DFT results

Q: What does GGA-PBEsol give for Ti-doped Σ7 (321)[-111] symmetric tilt grain boundary in fcc Ir (A = 0.83 nm² per solute) (remark: the same calculation in r2SCAN missed its lab check)?
A: The segregation energy from a substitutional site in bulk Ir (negative if bound) (most stable site) is -0.04 eV.

Task: estimate the r²SCAN result for S at the Ir(111)/TaN(0001) coincidence interface with Ta-terminated WC-type TaN (solute occupying an Ir site 0.6 Å from the interface plane, one per 1.02 nm², surface cells matched 16:13, rotated by 13.9°, TaN strained 2.7% and 2.7%) (remark: not checked against measurements; an idealized interface, with no sites tried inside the TaN).
Answer: segregation energy from a substitutional site in bulk Ir (negative if bound) -0.80 eV

Q: What does r²SCAN give for sulfur at the coincidence-lattice interface of iridium (111) with the nitrogen-terminated (111) face of TiN (area per solute 1.02 nm², supercell with 16:13 surface cells, rotation angle 13.9°, in-plane strains in TiN of 0.8% and 0.8%) (remark: not checked against measurements; an idealized interface, with no sites tried inside the TiN)?
A: The segregation energy from a substitutional site in bulk Ir (negative if bound) (most stable site) is -2.56 eV.